formula, system, theory, remark, Ga-69 isotropic HFCC [MHz], principal ⁶⁹Ga hyperfine coupling constant of smallest magnitude [MHz], principal ⁶⁹Ga hyperfine coupling constant of intermediate magnitude [MHz], principal ⁶⁹Ga HFCC (largest in magnitude) [MHz]
amorphous form of Ga2O3, "Ga atom (neighbours O at 1.82, 1.84, 1.86 and 1.86 Å; nearest metal Ga at 2.97 Å; 4.01 Å from the defect) at an O vacancy holding one H (charge 0; as H on metal; the missing O was bonded to 3 Ga; nearest metals Ga at 1.9 Å, Ga at 2.1 Å, Ga at 2.1 Å, Ga at 3.1 Å and Ga at 3.6 Å)", LAK on r2SCAN geometries, not checked against measurements; a learned potential made the glass; the isotropic part lacks core polarization; this form is never the stable one in HSE06, 157, 152, 152, 167
a-In–Ga–Zn–O with cation ratio In:Ga:Zn = 1:3:6, "Ga atom (neighbours O at 1.86, 1.87 and 1.91 Å; nearest metal Zn at 3.03 Å; 2.13 Å from the defect) with the most spin in its sphere at an O vacancy holding one H (charge 0; as H on metal; the missing O was bonded to 1 In, 1 Ga and 1 Zn; nearest metals Ga at 2.1 Å, Zn at 2.2 Å, In at 2.2 Å, Zn at 3.3 Å and Zn at 3.5 Å)", HSE06 on r2SCAN geometries, not checked against measurements; a learned potential made the glass; it may ionize in a larger cell; this method's Ga and In couplings were 30 to 70% too small in two measured radicals; the isotropic part lacks core polarization; this form is never the stable one in HSE06, 3925, 3842, 3844, 4090
a-In–Ga–Zn–O with cation ratio In:Ga:Zn = 2:3:1, "Ga atom (neighbours O at 1.80, 1.89 and 1.89 Å; nearest metal In at 2.85 Å; 2.37 Å from the defect) with the most spin in its sphere at an O vacancy holding one H (charge 0; as H on metal; the missing O was bonded to 2 In, 1 Ga and 1 Zn; nearest metals In at 2.0 Å, Zn at 2.2 Å, Ga at 2.4 Å, In at 2.9 Å and Ga at 3.5 Å)", LAK on r2SCAN geometries, not checked against measurements; a learned potential made the glass; it may ionize in a larger cell; the isotropic part lacks core polarization; this form is never the stable one in HSE06, 1624, 1548, 1551, 1774
amorphous Ga-Zn-O with Ga:Zn = 1:1, "Ga atom (neighbours O at 1.83, 1.85, 1.85 and 1.92 Å; nearest metal Zn at 2.71 Å; 7.12 Å from the defect) at an O vacancy holding one H (charge 0; as H on metal; the missing O was bonded to 2 Ga and 1 Zn; nearest metals Ga at 1.9 Å, Ga at 2.0 Å, Zn at 3.4 Å, Ga at 3.7 Å and Ga at 3.7 Å)", HSE06 on r2SCAN geometries, not checked against measurements; a learned potential made the glass; this method's Ga and In couplings were 30 to 70% too small in two measured radicals; the isotropic part lacks core polarization; this form is never the stable one in HSE06, 28.6, 26.9, 27.4, 31.6
amorphous Ga-Zn-O with Ga:Zn = 2:1, "Ga atom (neighbours O at 1.83, 1.84 and 1.87 Å; nearest metal Ga at 2.71 Å; 1.72 Å from the defect) with the most spin in its sphere at an O vacancy (charge +1; the missing O was bonded to 2 Ga and 1 Zn; nearest metals Ga at 1.7 Å, Ga at 1.7 Å, Zn at 2.1 Å, Zn at 3.6 Å and Zn at 3.8 Å)", LAK on r2SCAN geometries, not checked against measurements; a learned potential made the glass; the isotropic part lacks core polarization; this form is never the stable one in HSE06, 1221, 1158, 1161, 1344
amorphous In-Ga-Zn oxide (In:Ga:Zn = 1:4:1), "Ga atom (neighbours O at 1.87, 1.88, 2.00 and 2.17 Å; H at 1.68 Å; nearest metal Ga at 2.94 Å; 1.68 Å from the defect) at an O vacancy holding one H (charge 0; as H on metal; the missing O was bonded to 1 In, 1 Ga and 1 Zn; nearest metals In at 1.9 Å, Ga at 1.9 Å, Zn at 2.3 Å, Ga at 3.5 Å and Ga at 3.7 Å)", r²SCAN, not checked against measurements; a learned potential made the glass; it may ionize in a larger cell; this method's Ga and In couplings were 30 to 70% too small in two measured radicals; the isotropic part lacks core polarization; this form is never the stable one in HSE06, 419, 402, 403, 452